Computed values

Task: estimate the r²SCAN on r²SCAN+rVV10 geometries result for a surface Hf atom (bonded to 4 O and 2 H; 0.9 Å below the adsorbate-free surface's top heavy atom) beside reacted SiH3(NiPr2) (split into C6H16NSi (on Hf and O) and H (on Hf)) on clean (001)-oriented monoclinic HfO$_{2}$ surface (adsorbate coverage of 0.95 per nm²) (remark: the surface is metastable, as it has a lower form; other products may be lower).
Answer: ground-state Bader charge of Hf 2.46 e and atoms-in-molecules (AIM) charge on Hf with the core vacancy present and its charge counted 2.54 e